DFT results

OFR2 predicts that H at an interstitial site in MgHf2TiN4 [P4/mmm, no. 123] has a net cell magnetic moment change ΔM for one added H atom of 0.00 μ_B.

r2SCAN+rVV10 predicts that KPt2Te3 [R-3m, no. 166] has a cell volume per atom of 29 Å^3/atom.

r2SCAN gives the (01-12) surface of MgCN2 [R-3m] a surface energy γ of 0.6 J/m^2.

HSE06 gives Sr9Ir5O24 [R-3c, no. 167] a computed E_g^dir of 1.75 eV.